CuSn3 (P63/mmc), on the lattice of CuIn3 by DFT (PBE) (remark: doubtful) => density of states within about 0.2 eV of the Fermi level 0.516 states/eV per atom
W3MoO12 (Pmm2), +1.5% biaxial strain in the (100) plane by DFT (PBEsol) => lattice constant a 5.255 Å, lattice constant b 10.80 Å, lattice constant c 3.996 Å, density 6.144 g/cm³, mean distance to the nearest neighbour 1.827 Å, shortest distance from O to its first shell of neighbours 1.716 Å
NbTaHfN3 (No. 8) by MACE-MPA-0 (machine-learned potential) => volume 11.1 Å³ per atom
MnNa3CPO7 (No. 11), under uniaxial strain of +2% in the [001] direction, other dimensions fixed by MACE-MPA-0 (machine-learned potential) => energy relative to the unstrained cell 1.731 meV/atom, uniaxial stress, positive in tension 2.143 GPa
MgCdSn2O6 (R3) by DFT (PBE) => lattice constant a 5.455 Å, lattice constant c 14.65 Å, density 6.205 g/cm³, mean distance to the nearest neighbour 2.094 Å
Rb4Au7Sn2 (R-3m) by PBEsol+SOC => theoretical band gap 0.00 eV
Ga7As6Sb (No. 119) by DFT-LDA => volume 23.0 Å³ per atom
Zn3SeTe2 (No. 119), +1.2% uniaxial strain parallel to [001] by DFT (PBEsol) (remark: doubtful) => static permittivity 11.4
trinickel boride (Ni3B) (No. 62), +2.4% uniaxial strain parallel to [010] by DFT-LDA => density of states within about 0.4 eV of the Fermi level 0.872 states/eV per atom
Al4GaP7N12 (P3m1) by PET-OMat-S (machine-learned potential) => volume 11.3 Å³ per atom
Zn2CdMgO4 (No. 38), +2% uniaxial strain parallel to [100] by DFT (PBEsol) => volume 13.5 Å³ per atom
Ag4Cd3Sc (No. 229) by PET-OMat-S (machine-learned potential) => energy of formation -0.07 eV per atom
Pt4S3Se3Te2 (No. 156) by MACE-MPA-0 (machine-learned potential) (remark: doubtful: it includes the strain energy of another functional's geometry) => energy of formation 0.08 eV per atom
Ga2InScO6 (No. 146) by MACE-MPA-0 (machine-learned potential) => elastic constant C44 69.90 GPa, Poisson's ratio (Hill average) 0.319, longitudinal speed of sound in a polycrystal 6.845 km/s, transverse speed of sound in a polycrystal 3.531 km/s, elastic Debye temperature 525.1 K
VOCl (Pmmn), +2.25% biaxial strain in the (001) plane, other dimensions held by r2SCAN+D3(BJ) (remark: without LO-TO splitting) => top optical phonon 529 cm⁻¹
VHf3O8 (No. 12) by SevenNet-l3i5 (machine-learned potential) => volume 12.1 Å³ per atom